silver bismuth oxide AgBiO2 [P6_3/mmc]
functional: DFT (PBEsol)
remark: without LO-TO splitting
ω_max(Γ): 602 cm⁻¹

Ga2AlPAs2 [P3m1], biaxially strained by +1.5% in the (11-20) plane
functional: GFN1-xTB (tight binding)
volume: 23.3 A^3/atom